Relaxed structures from a DFT study of interstitial N at the C core of the basal 30° Shockley partial in SiC (P63mc)

They can include metastable forms and reference structures, such as a clean host or a free molecule. Learned potentials proposed many of the starting structures, and made any amorphous part.

The defect in the dipole's cell (C448NSi448, charge -1), relaxed in r2SCAN:
897
Lattice="19.1785 -20.1684 -0.681 18.2296 20.1684 0.7312 0 0 12.3107" pbc="T T T"
Si 20.82 -2.199 0.127
C 15.401 -0.332 0.078
C 17.265 -17.957 0.195
Si 20.826 -17.329 0.202
C 20.9 -5.353 0.238
Si 19.107 -4.728 0.223
C 19.057 -2.835 0.15
C 24.435 -2.8 0.182
Si 15.487 -2.219 0.181
Si 26.21 -2.137 0.195
C 15.549 -15.436 0.286
C 20.879 -15.438 0.253
Si 19.108 -14.807 0.262
C 19.137 -12.912 0.291
C 24.496 -12.92 0.316
Si 15.583 -12.29 0.323
Si 20.922 -12.287 0.293
C 15.593 -10.407 0.322
C 20.931 -10.396 0.303
Si 17.369 -9.772 0.3
Si 22.713 -9.759 0.325
C 12.035 -7.897 0.35
C 17.364 -7.881 0.28
C 22.707 -7.858 0.317
Si 15.583 -7.261 0.293
Si 20.919 -7.243 0.282
C 15.565 -5.379 0.263
Si 13.783 -4.754 0.302
Si 24.475 -4.695 0.276
C 13.741 -2.867 0.26
C 13.805 -12.907 0.362
C 10.258 -10.395 0.424
C 26.286 -10.399 0.386
Si 12.037 -9.777 0.371
Si 10.255 -7.286 0.412
Si 26.286 -7.21 0.392
C 10.251 -5.417 0.416
C 26.283 -5.298 0.358
Si 10.238 -2.327 0.351
Si 28.071 -9.767 0.452
C 28.067 -7.854 0.478
Si 8.478 -4.785 0.498
Si 29.897 -4.7 0.544
C 31.674 -5.351 0.598
C 8.477 -2.916 0.551
C 29.941 -2.802 0.604
C 3.22 -2.842 0.673
Si 5.001 -2.214 0.66
Si 31.754 -2.193 0.692
Si 8.634 0.243 0.699
C 5.046 -0.32 0.781
C 31.879 -0.298 0.839
Si 3.309 0.317 0.796
Si 35.418 0.32 0.842
Si 30.142 0.343 0.911
C 3.411 2.209 0.884
Si 7.038 2.795 0.945
C 8.829 2.122 1
C 30.201 2.24 1.025
Si 33.736 2.844 0.963
C 7.08 4.694 1.002
Si 5.296 5.344 0.969
Si 7.109 7.864 1.044
Si 28.479 2.97 1.141
Si 10.694 5.297 1.124
Si 32.015 5.372 1.069
C 10.688 7.215 1.127
C 28.489 4.825 1.161
Si 26.709 5.419 1.239
C 26.708 7.296 1.23
Si 12.471 7.85 1.206
Si 28.487 7.903 1.17
C 12.465 9.754 1.216
Si 24.927 10.4 1.226
C 24.93 12.28 1.222
Si 12.473 12.922 1.249
C 25 2.252 1.313
C 12.496 4.689 1.261
C 23.182 4.753 1.32
Si 16.074 5.346 1.324
Si 21.403 5.373 1.34
C 16.052 7.245 1.282
C 21.384 7.265 1.308
Si 17.827 7.875 1.303
Si 23.153 7.897 1.283
C 17.818 9.765 1.292
C 23.15 9.776 1.265
Si 14.248 10.388 1.262
Si 19.597 10.399 1.293
C 14.254 12.29 1.283
C 19.605 12.293 1.301
Si 17.829 12.915 1.31
Si 23.161 12.912 1.27
C 17.854 14.805 1.343
C 23.177 14.795 1.303
Si 16.083 15.438 1.342
Si 21.414 15.434 1.341
Si 25.075 0.352 1.434
C 14.342 2.188 1.417
C 19.709 2.216 1.424
Si 12.52 2.785 1.35
Si 17.917 2.835 1.421
Si 23.224 2.865 1.369
C 17.865 4.726 1.355
C 16.132 17.333 1.404
Si 17.923 17.964 1.423
C 23.347 -0.297 1.522
Si 19.81 0.32 1.529
C 17.998 19.86 1.504
C 18.066 -0.323 1.566
Si 14.448 0.291 1.59
C 19.923 -17.958 1.727
Si 18.162 -17.329 1.743
C 16.399 -2.849 1.719
C 21.735 -2.823 1.689
Si 18.152 -2.211 1.676
Si 23.504 -2.181 1.685
C 12.68 -0.351 1.678
C 18.21 -15.439 1.795
Si 16.443 -14.806 1.824
Si 21.787 -14.812 1.801
C 21.815 -12.913 1.83
Si 18.249 -12.29 1.834
C 18.26 -10.402 1.838
Si 20.038 -9.767 1.837
C 14.698 -7.886 1.841
C 20.032 -7.871 1.822
Si 18.249 -7.253 1.812
C 18.229 -5.366 1.774
C 23.585 -5.333 1.817
Si 16.444 -4.74 1.783
Si 21.785 -4.717 1.771
C 27.209 -2.721 1.815
Si 12.83 -2.227 1.792
C 16.469 -12.915 1.853
Si 12.923 -12.278 1.911
Si 23.604 -12.291 1.853
C 12.929 -10.402 1.902
C 23.609 -10.393 1.87
Si 14.703 -9.774 1.863
Si 25.393 -9.758 1.915
C 25.389 -7.846 1.92
Si 12.916 -7.27 1.876
Si 23.599 -7.229 1.86
C 12.9 -5.39 1.857
Si 11.121 -4.764 1.94
Si 27.193 -4.654 1.903
C 11.077 -2.856 1.948
Si 9.365 -9.777 1.971
C 9.362 -7.904 1.955
Si 7.591 -7.277 2.022
Si 28.967 -7.224 2.034
C 7.598 -5.405 2.049
C 28.977 -5.318 2.051
Si 5.84 -4.747 2.11
Si 7.659 -2.258 2.135
Si 29.053 -2.16 2.144
Si 32.583 -4.723 2.161
C 5.871 -2.855 2.176
C 32.632 -2.826 2.23
Si 2.349 -2.206 2.225
Si 34.432 -2.202 2.27
C 7.784 -0.366 2.265
C 2.408 -0.311 2.312
Si 0.66 0.32 2.327
Si 6.005 0.291 2.31
Si 27.636 0.549 2.346
C 34.518 -0.307 2.37
Si 32.761 0.328 2.404
Si 4.336 2.824 2.438
C 29.274 -0.294 2.455
C 6.113 2.181 2.456
C 32.842 2.218 2.497
C 4.387 4.718 2.493
Si 9.776 2.723 2.622
Si 31.09 2.859 2.566
C 9.787 4.647 2.63
C 31.123 4.747 2.613
Si 7.998 5.31 2.564
C 8.005 7.225 2.588
C 27.62 2.368 2.704
Si 29.369 5.416 2.692
C 29.376 7.292 2.701
Si 9.792 7.849 2.655
C 9.786 9.757 2.681
Si 11.569 10.391 2.746
Si 25.852 2.917 2.823
C 25.827 4.79 2.796
Si 13.393 5.328 2.798
Si 24.053 5.397 2.843
C 13.375 7.232 2.761
C 18.721 7.255 2.848
C 24.042 7.281 2.819
Si 15.153 7.864 2.81
Si 20.493 7.885 2.845
Si 25.817 7.903 2.775
C 15.144 9.759 2.807
C 20.486 9.771 2.83
C 25.815 9.775 2.757
Si 16.926 10.393 2.829
Si 22.263 10.404 2.809
C 11.57 12.3 2.773
C 16.933 12.291 2.844
C 22.269 12.292 2.812
Si 15.154 12.914 2.832
Si 20.497 12.916 2.841
C 11.605 2.134 2.893
C 22.359 2.23 2.927
Si 15.238 2.819 2.942
Si 20.578 2.847 2.948
C 15.191 4.713 2.865
C 20.528 4.736 2.89
Si 18.744 5.36 2.887
C 15.179 14.807 2.865
C 20.519 14.803 2.874
Si 18.751 15.436 2.892
C 26.056 -0.247 2.988
Si 22.45 0.335 3.042
C 17.043 2.205 2.97
C 18.795 17.33 2.952
C 15.418 -0.337 3.119
C 20.707 -0.311 3.086
Si 17.157 0.308 3.08
C 19.058 -2.835 3.229
Si 15.498 -2.224 3.245
Si 20.819 -2.199 3.206
C 17.265 -17.957 3.272
Si 20.831 -17.332 3.277
C 20.883 -15.441 3.33
Si 19.11 -14.809 3.339
C 15.57 -5.382 3.337
C 20.9 -5.354 3.317
Si 19.108 -4.729 3.301
C 13.753 -2.875 3.315
C 24.451 -2.787 3.258
Si 26.238 -2.118 3.279
Si 11.802 0.245 3.272
C 15.549 -15.436 3.362
C 13.805 -12.908 3.439
C 19.138 -12.914 3.368
C 24.497 -12.921 3.394
Si 15.584 -12.29 3.399
Si 20.923 -12.289 3.37
C 15.593 -10.408 3.396
C 20.931 -10.397 3.379
Si 12.037 -9.779 3.447
Si 17.37 -9.773 3.376
Si 22.713 -9.762 3.401
C 12.035 -7.901 3.426
C 17.365 -7.882 3.356
C 22.707 -7.861 3.394
Si 15.585 -7.264 3.37
Si 20.92 -7.244 3.359
C 26.285 -5.298 3.434
Si 13.788 -4.761 3.372
Si 24.481 -4.689 3.353
C 10.257 -10.396 3.5
C 26.287 -10.401 3.463
Si 28.071 -9.768 3.529
Si 10.253 -7.294 3.479
Si 26.286 -7.21 3.469
C 10.249 -5.428 3.483
C 28.068 -7.854 3.555
Si 8.481 -4.792 3.586
Si 29.895 -4.701 3.627
Si 10.236 -2.321 3.587
C 31.673 -5.351 3.676
C 8.477 -2.921 3.657
C 3.22 -2.842 3.748
C 29.937 -2.804 3.694
Si 5.001 -2.218 3.735
Si 31.749 -2.189 3.776
C 5.071 -0.324 3.824
C 31.859 -0.295 3.935
Si 3.323 0.314 3.853
Si 8.591 0.258 3.884
Si 35.42 0.32 3.921
Si 30.102 0.351 4.006
C 3.42 2.205 3.957
Si 7.033 2.802 4.032
Si 33.736 2.844 4.04
Si 5.297 5.344 4.048
C 8.809 2.138 4.095
C 30.203 2.238 4.109
C 7.078 4.697 4.081
Si 32.016 5.372 4.145
Si 7.11 7.861 4.121
C 10.223 -0.512 4.161
Si 28.474 2.926 4.228
C 28.485 4.801 4.243
Si 10.698 5.293 4.199
C 10.69 7.212 4.202
Si 28.487 7.903 4.247
C 12.502 4.687 4.328
Si 26.711 5.414 4.317
C 26.708 7.292 4.308
Si 12.472 7.85 4.284
C 12.465 9.754 4.294
C 23.149 9.776 4.343
Si 14.249 10.388 4.34
Si 24.927 10.399 4.304
C 24.929 12.28 4.3
Si 12.473 12.922 4.327
Si 23.161 12.911 4.347
C 24.999 2.261 4.387
Si 12.535 2.788 4.419
Si 23.225 2.866 4.444
C 17.866 4.725 4.433
C 23.182 4.753 4.397
Si 16.075 5.346 4.402
Si 21.403 5.373 4.417
C 16.052 7.245 4.36
C 21.383 7.265 4.386
Si 17.827 7.875 4.381
Si 23.153 7.897 4.36
C 17.818 9.765 4.37
Si 19.597 10.399 4.371
C 14.254 12.29 4.361
C 19.605 12.293 4.38
Si 17.829 12.915 4.388
C 17.854 14.805 4.421
C 23.176 14.793 4.379
Si 16.083 15.437 4.419
Si 21.413 15.434 4.418
Si 25.115 0.369 4.495
C 14.361 2.188 4.487
C 19.709 2.216 4.502
Si 17.918 2.834 4.5
C 16.133 17.333 4.481
Si 17.923 17.964 4.501
C 18.059 -0.321 4.643
C 23.367 -0.288 4.583
Si 14.547 0.29 4.647
Si 19.806 0.32 4.607
C 17.997 19.859 4.584
C 12.857 -0.375 4.727
C 19.927 -17.959 4.803
Si 18.163 -17.33 4.819
Si 21.787 -4.716 4.847
C 16.399 -2.848 4.794
C 21.738 -2.82 4.764
Si 18.152 -2.21 4.753
Si 23.508 -2.173 4.758
C 18.211 -15.44 4.872
Si 16.443 -14.807 4.901
Si 21.786 -14.81 4.879
C 16.469 -12.915 4.93
C 21.814 -12.912 4.908
Si 18.25 -12.291 4.911
Si 23.604 -12.292 4.931
C 18.26 -10.403 4.915
C 23.609 -10.394 4.947
Si 14.709 -9.782 4.94
Si 20.038 -9.767 4.914
C 14.71 -7.901 4.918
C 20.032 -7.872 4.899
Si 18.249 -7.254 4.889
Si 23.599 -7.229 4.935
C 12.935 -5.431 4.932
C 18.23 -5.367 4.851
C 23.586 -5.333 4.891
Si 16.444 -4.741 4.86
C 27.2 -2.731 4.896
Si 12.885 -2.269 4.862
Si 12.924 -12.279 4.988
C 12.93 -10.404 4.979
Si 9.364 -9.779 5.047
Si 25.393 -9.758 4.992
C 9.363 -7.906 5.03
C 25.389 -7.845 4.997
Si 12.933 -7.294 4.953
Si 11.16 -4.848 5.003
Si 27.19 -4.658 4.981
C 11.177 -3.021 4.996
Si 7.591 -7.279 5.1
Si 28.966 -7.226 5.112
C 7.594 -5.406 5.129
C 28.975 -5.322 5.13
Si 5.834 -4.753 5.19
Si 32.584 -4.725 5.238
Si 7.613 -2.249 5.218
Si 29.023 -2.149 5.223
C 5.849 -2.867 5.256
C 32.637 -2.829 5.305
Si 2.356 -2.207 5.304
Si 34.434 -2.202 5.347
C 7.623 -0.358 5.347
C 2.431 -0.311 5.386
C 34.524 -0.307 5.445
Si 0.671 0.318 5.403
Si 5.934 0.303 5.397
C 29.162 -0.264 5.516
Si 32.772 0.329 5.473
C 6.096 2.191 5.535
Si 4.33 2.832 5.518
C 32.846 2.219 5.574
Si 31.094 2.861 5.64
C 4.384 4.723 5.571
Si 8.002 5.309 5.642
Si 9.8 2.732 5.693
C 9.796 4.652 5.707
C 31.125 4.749 5.69
C 8.007 7.224 5.666
Si 9.793 7.848 5.732
C 27.591 2.371 5.777
Si 29.37 5.418 5.762
C 13.374 7.228 5.839
C 29.377 7.293 5.775
C 9.787 9.757 5.758
C 25.814 9.774 5.834
Si 11.569 10.391 5.824
C 10.264 -0.529 5.924
C 11.642 2.147 5.947
Si 25.837 2.928 5.898
C 15.191 4.712 5.944
C 25.821 4.796 5.876
Si 13.391 5.322 5.878
Si 24.05 5.4 5.921
C 18.722 7.255 5.926
C 24.041 7.283 5.897
Si 15.153 7.863 5.888
Si 20.493 7.884 5.923
Si 25.816 7.902 5.852
C 15.144 9.758 5.884
C 20.487 9.771 5.908
Si 16.925 10.393 5.907
Si 22.263 10.404 5.887
C 11.57 12.3 5.851
C 16.933 12.29 5.922
C 22.27 12.293 5.891
Si 15.154 12.914 5.91
Si 20.498 12.917 5.919
C 15.18 14.806 5.942
C 25.95 -0.285 6.045
C 22.363 2.23 6.004
Si 15.237 2.82 6.024
Si 20.58 2.847 6.026
C 20.529 4.736 5.968
Si 18.745 5.359 5.965
C 20.52 14.804 5.953
Si 18.753 15.437 5.97
C 18.798 17.332 6.03
Si 22.461 0.335 6.111
Si 27.591 0.553 6.141
C 17.043 2.206 6.05
C 15.43 -0.334 6.215
C 20.714 -0.311 6.161
Si 11.899 0.252 6.192
Si 17.163 0.309 6.171
C 17.265 -17.958 6.35
C 19.058 -2.835 6.306
C 24.434 -2.8 6.338
Si 15.507 -2.223 6.328
Si 20.821 -2.199 6.283
Si 20.829 -17.331 6.355
C 15.549 -15.437 6.441
C 20.881 -15.44 6.407
Si 19.109 -14.809 6.416
C 19.138 -12.913 6.445
Si 20.922 -12.288 6.447
C 17.368 -7.884 6.435
Si 15.589 -7.267 6.447
Si 20.92 -7.243 6.436
C 15.575 -5.385 6.416
C 20.901 -5.353 6.393
Si 19.109 -4.729 6.378
Si 24.475 -4.695 6.431
C 13.769 -2.879 6.402
Si 26.21 -2.137 6.35
C 13.805 -12.908 6.517
C 24.498 -12.922 6.472
Si 15.584 -12.292 6.478
C 15.595 -10.41 6.476
C 20.931 -10.396 6.457
C 26.287 -10.4 6.54
Si 12.038 -9.783 6.525
Si 17.371 -9.775 6.454
Si 22.713 -9.759 6.478
C 12.037 -7.907 6.503
C 22.707 -7.858 6.471
Si 26.286 -7.21 6.547
C 26.282 -5.298 6.513
Si 13.796 -4.768 6.45
Si 10.274 -2.344 6.48
C 10.257 -10.397 6.579
Si 28.071 -9.768 6.607
C 28.067 -7.854 6.633
Si 10.253 -7.305 6.559
C 10.25 -5.447 6.552
Si 8.489 -4.786 6.656
Si 29.896 -4.7 6.699
C 8.499 -2.905 6.707
C 31.674 -5.351 6.753
C 3.223 -2.842 6.831
C 29.941 -2.802 6.759
Si 5.006 -2.215 6.822
Si 31.754 -2.193 6.847
Si 8.686 0.237 6.809
C 5.071 -0.321 6.929
Si 3.324 0.315 6.947
C 31.879 -0.298 6.994
Si 35.418 0.32 6.998
C 3.415 2.207 7.035
Si 30.142 0.343 7.066
Si 7.047 2.787 7.104
Si 33.737 2.844 7.118
Si 5.3 5.341 7.125
C 8.844 2.117 7.153
C 30.201 2.24 7.18
C 7.086 4.689 7.158
Si 32.015 5.372 7.224
Si 7.11 7.863 7.198
Si 28.479 2.97 7.296
C 28.489 4.825 7.317
Si 10.697 5.296 7.281
C 10.689 7.215 7.28
Si 28.487 7.901 7.325
C 12.497 4.683 7.41
Si 26.709 5.419 7.394
C 16.052 7.245 7.438
C 26.707 7.295 7.385
Si 12.472 7.851 7.361
Si 23.153 7.897 7.439
C 12.465 9.754 7.372
C 17.818 9.765 7.448
C 23.15 9.776 7.421
Si 14.249 10.388 7.417
Si 19.597 10.399 7.448
Si 24.927 10.399 7.382
C 14.254 12.29 7.439
C 24.93 12.279 7.378
Si 12.473 12.922 7.404
Si 23.162 12.912 7.428
C 24.999 2.252 7.469
Si 12.521 2.777 7.503
Si 23.224 2.865 7.525
C 17.866 4.726 7.511
C 23.182 4.752 7.476
Si 16.074 5.346 7.481
Si 21.403 5.372 7.496
C 21.384 7.265 7.464
Si 17.827 7.875 7.459
C 19.604 12.293 7.457
Si 17.829 12.915 7.466
C 17.854 14.805 7.499
C 23.178 14.794 7.462
Si 16.083 15.437 7.497
Si 21.415 15.434 7.498
Si 25.075 0.352 7.59
C 14.35 2.188 7.568
C 19.71 2.216 7.579
Si 17.918 2.835 7.578
C 16.132 17.333 7.559
Si 17.923 17.964 7.579
C 18.068 -0.322 7.723
C 23.346 -0.297 7.679
Si 14.492 0.29 7.722
Si 19.811 0.32 7.686
C 17.998 19.859 7.659
C 21.734 -2.822 7.846
Si 18.154 -2.21 7.833
Si 23.503 -2.181 7.841
C 12.757 -0.356 7.788
C 19.924 -17.957 7.88
Si 18.162 -17.329 7.897
C 18.211 -15.439 7.95
C 18.231 -5.367 7.929
Si 16.445 -4.741 7.939
Si 21.784 -4.717 7.927
C 16.401 -2.849 7.876
Si 12.856 -2.245 7.928
Si 16.443 -14.807 7.979
Si 21.785 -14.81 7.955
C 16.469 -12.915 8.009
C 21.813 -12.911 7.984
Si 18.249 -12.29 7.989
Si 23.601 -12.286 8.006
C 18.26 -10.403 7.993
C 23.607 -10.39 8.023
Si 14.708 -9.78 8.018
Si 20.039 -9.767 7.992
C 14.707 -7.897 7.996
C 20.033 -7.871 7.977
Si 12.928 -7.289 8.029
Si 18.25 -7.253 7.967
Si 23.598 -7.228 8.015
C 12.925 -5.42 8.006
C 23.584 -5.333 7.972
C 11.139 -2.966 8.01
C 27.209 -2.721 7.97
Si 12.924 -12.279 8.067
C 12.93 -10.405 8.058
Si 9.365 -9.778 8.127
Si 25.393 -9.757 8.069
C 9.364 -7.906 8.112
C 25.388 -7.845 8.075
Si 11.151 -4.824 8.052
Si 27.193 -4.654 8.058
Si 7.593 -7.276 8.177
Si 28.966 -7.224 8.19
C 7.603 -5.401 8.203
C 28.977 -5.318 8.207
Si 5.846 -4.741 8.266
Si 32.583 -4.723 8.317
C 5.887 -2.848 8.332
Si 7.683 -2.232 8.299
Si 29.053 -2.16 8.3
C 32.632 -2.826 8.385
Si 2.35 -2.206 8.381
Si 34.432 -2.202 8.425
C 7.821 -0.337 8.428
C 2.414 -0.311 8.461
C 34.518 -0.307 8.525
Si 0.664 0.32 8.479
Si 6.024 0.299 8.466
Si 27.636 0.549 8.502
C 29.274 -0.294 8.611
Si 32.761 0.328 8.56
C 6.102 2.193 8.606
Si 4.33 2.828 8.59
C 4.383 4.723 8.648
C 32.842 2.218 8.652
Si 31.091 2.859 8.721
Si 7.995 5.316 8.722
C 8.005 7.23 8.742
Si 9.766 2.729 8.78
C 9.788 4.655 8.783
C 31.123 4.747 8.769
Si 29.369 5.416 8.848
Si 9.791 7.85 8.81
C 9.787 9.758 8.836
C 27.62 2.368 8.859
C 13.374 7.229 8.916
C 29.376 7.292 8.857
Si 25.817 7.902 8.931
C 25.815 9.774 8.913
Si 11.569 10.391 8.902
C 11.57 12.301 8.928
C 11.598 2.116 9.031
Si 25.852 2.917 8.978
C 15.19 4.712 9.02
C 20.528 4.736 9.046
C 25.827 4.79 8.952
Si 13.39 5.323 8.954
Si 18.744 5.359 9.043
Si 24.053 5.397 8.998
C 18.721 7.255 9.004
C 24.042 7.281 8.975
Si 15.152 7.863 8.965
Si 20.493 7.884 9
C 15.144 9.758 8.962
C 20.486 9.771 8.985
Si 16.925 10.393 8.985
Si 22.263 10.404 8.965
C 16.933 12.291 8.999
C 22.269 12.292 8.968
Si 15.154 12.914 8.987
Si 20.497 12.917 8.997
C 15.179 14.807 9.02
C 20.519 14.803 9.03
Si 18.752 15.437 9.048
C 26.056 -0.247 9.144
C 17.041 2.205 9.126
C 22.358 2.23 9.083
Si 15.236 2.818 9.101
Si 20.577 2.847 9.105
C 18.796 17.331 9.107
C 20.705 -0.311 9.244
Si 17.154 0.308 9.24
Si 22.448 0.335 9.199
C 15.414 -0.335 9.28
C 17.265 -17.957 9.427
Si 20.828 -17.33 9.432
C 19.055 -2.834 9.388
C 24.451 -2.787 9.414
Si 15.493 -2.222 9.403
Si 20.817 -2.199 9.364
Si 26.238 -2.118 9.434
Si 11.849 0.223 9.371
C 15.55 -15.436 9.518
C 20.88 -15.438 9.485
Si 19.108 -14.808 9.494
C 19.137 -12.913 9.524
C 24.487 -12.906 9.549
Si 20.921 -12.286 9.525
C 20.931 -10.395 9.535
Si 17.37 -9.773 9.532
C 17.366 -7.882 9.512
C 22.706 -7.86 9.55
Si 15.586 -7.264 9.525
Si 20.919 -7.243 9.515
C 15.569 -5.381 9.493
C 20.899 -5.353 9.473
Si 13.786 -4.762 9.526
Si 19.107 -4.728 9.458
Si 24.481 -4.689 9.509
C 13.747 -2.873 9.471
N 10.525 -0.816 9.514
C 13.805 -12.908 9.595
Si 15.584 -12.291 9.555
C 15.594 -10.409 9.553
C 26.286 -10.398 9.618
Si 12.038 -9.78 9.603
Si 22.713 -9.76 9.556
C 12.038 -7.902 9.582
Si 10.257 -7.29 9.635
Si 26.286 -7.21 9.624
C 10.26 -5.422 9.632
C 26.284 -5.298 9.589
Si 10.308 -2.469 9.602
C 10.257 -10.394 9.658
Si 28.07 -9.767 9.685
C 28.068 -7.853 9.71
Si 8.484 -4.788 9.741
C 31.673 -5.351 9.832
Si 29.895 -4.701 9.782
C 8.506 -2.91 9.806
C 29.937 -2.804 9.849
C 3.223 -2.841 9.902
Si 5.006 -2.212 9.888
Si 31.749 -2.188 9.931
C 5.07 -0.318 9.974
Si 3.322 0.317 10.005
C 31.859 -0.295 10.09
Si 35.42 0.321 10.075
Si 8.532 0.381 10.119
C 3.415 2.209 10.111
Si 30.102 0.351 10.161
C 8.736 2.249 10.235
Si 33.737 2.845 10.195
Si 6.99 2.855 10.179
C 7.052 4.738 10.237
Si 5.281 5.366 10.203
C 30.204 2.239 10.264
Si 32.016 5.372 10.301
Si 7.106 7.865 10.276
Si 28.474 2.926 10.383
C 28.485 4.801 10.399
Si 10.694 5.296 10.356
C 10.688 7.215 10.358
Si 12.471 7.85 10.439
Si 28.487 7.904 10.404
C 12.465 9.753 10.449
C 24.999 2.261 10.543
C 12.496 4.682 10.481
Si 26.711 5.414 10.472
C 16.051 7.244 10.516
C 21.384 7.265 10.541
C 26.709 7.293 10.463
Si 17.826 7.874 10.537
Si 23.153 7.897 10.516
C 17.818 9.765 10.526
C 23.15 9.776 10.498
Si 14.248 10.388 10.495
Si 19.597 10.399 10.526
Si 24.927 10.4 10.459
C 14.254 12.29 10.516
C 19.604 12.293 10.535
C 24.93 12.28 10.454
Si 12.473 12.922 10.482
Si 17.829 12.915 10.544
Si 23.162 12.913 10.502
C 23.178 14.796 10.533
C 14.353 2.188 10.643
Si 12.517 2.778 10.573
Si 23.225 2.866 10.599
C 17.864 4.724 10.589
C 23.182 4.754 10.552
Si 16.072 5.344 10.558
Si 21.403 5.373 10.573
C 17.854 14.805 10.576
Si 16.083 15.437 10.575
Si 21.415 15.435 10.573
C 16.133 17.333 10.636
C 23.367 -0.289 10.739
Si 25.114 0.37 10.651
C 19.706 2.215 10.659
Si 17.914 2.833 10.656
Si 17.923 17.964 10.656
C 17.999 19.859 10.737
C 18.049 -0.321 10.805
C 10.154 -0.045 10.754
Si 14.525 0.29 10.813
Si 19.8 0.319 10.765
C 21.738 -2.82 10.92
Si 18.144 -2.209 10.912
Si 23.508 -2.173 10.913
C 12.841 -0.371 10.897
C 19.926 -17.958 10.958
Si 18.163 -17.329 10.975
C 18.211 -15.439 11.028
Si 21.78 -14.805 11.036
Si 18.247 -7.252 11.046
C 18.226 -5.365 11.008
C 23.585 -5.333 11.047
Si 16.438 -4.738 11.018
Si 21.786 -4.715 11.003
C 16.387 -2.845 10.956
Si 12.867 -2.249 11.018
Si 16.443 -14.807 11.058
C 16.468 -12.914 11.087
C 21.81 -12.908 11.064
Si 12.924 -12.277 11.144
Si 18.249 -12.289 11.067
Si 23.6 -12.285 11.088
C 12.93 -10.402 11.136
C 18.259 -10.402 11.071
C 23.607 -10.389 11.104
Si 14.708 -9.779 11.096
Si 20.038 -9.766 11.071
Si 25.393 -9.757 11.148
C 14.708 -7.897 11.074
C 20.031 -7.871 11.056
Si 12.931 -7.287 11.109
Si 23.599 -7.228 11.091
C 12.93 -5.422 11.09
Si 27.19 -4.658 11.137
C 27.2 -2.731 11.051
Si 9.367 -9.772 11.205
C 9.367 -7.895 11.19
C 25.389 -7.844 11.153
Si 11.157 -4.833 11.169
C 11.157 -2.998 11.158
Si 7.591 -7.277 11.254
Si 28.966 -7.226 11.268
C 7.594 -5.407 11.28
C 28.975 -5.321 11.285
Si 5.837 -4.747 11.342
Si 32.584 -4.725 11.393
C 5.857 -2.86 11.406
Si 7.626 -2.226 11.368
Si 29.023 -2.149 11.378
C 32.637 -2.829 11.46
Si 2.356 -2.205 11.457
Si 34.434 -2.202 11.502
C 2.428 -0.31 11.539
C 7.573 -0.336 11.54
C 34.525 -0.307 11.6
Si 0.669 0.319 11.557
Si 5.902 0.317 11.561
Si 32.773 0.329 11.628
C 29.162 -0.264 11.671
C 6.077 2.209 11.69
C 32.846 2.219 11.729
Si 4.318 2.842 11.675
C 4.374 4.733 11.727
Si 9.781 2.741 11.834
Si 31.095 2.862 11.795
C 31.125 4.749 11.846
Si 7.993 5.321 11.797
C 8.003 7.232 11.822
C 27.591 2.371 11.932
C 9.786 4.664 11.866
Si 29.37 5.419 11.917
C 29.377 7.294 11.931
Si 9.791 7.85 11.888
C 9.787 9.758 11.914
C 25.821 4.797 12.031
Si 13.387 5.319 12.033
C 13.372 7.227 11.993
Si 15.151 7.862 12.043
Si 25.817 7.904 12.008
C 15.143 9.757 12.04
C 25.816 9.778 11.99
Si 11.569 10.392 11.979
Si 22.263 10.404 12.042
C 11.57 12.3 12.006
C 22.27 12.293 12.045
C 11.626 2.176 12.118
Si 25.837 2.928 12.053
C 15.187 4.711 12.1
C 20.529 4.736 12.123
Si 18.744 5.359 12.12
Si 24.05 5.4 12.076
C 18.721 7.255 12.082
C 24.042 7.284 12.052
Si 20.493 7.885 12.078
C 20.487 9.771 12.063
Si 16.925 10.393 12.062
C 16.933 12.29 12.077
Si 15.154 12.914 12.065
Si 20.498 12.917 12.074
C 15.18 14.806 12.097
C 20.52 14.804 12.107
Si 18.753 15.437 12.125
C 25.95 -0.285 12.2
C 17.036 2.205 12.207
C 22.362 2.23 12.16
Si 15.229 2.816 12.179
Si 20.579 2.846 12.181
C 18.798 17.332 12.184
C 10.191 -0.527 12.278
C 20.713 -0.311 12.316
Si 11.809 0.283 12.31
Si 17.145 0.309 12.334
Si 22.46 0.335 12.265
Si 27.591 0.553 12.296
